First-principles data

compound, symmetry, method, remark, magnetic moment [μ_B/atom]
Pb2HfRuO6, Fm-3m, SCAN, "doubtful: the run may have ended in a false, metastable or unconverged electronic or spin state", 0.0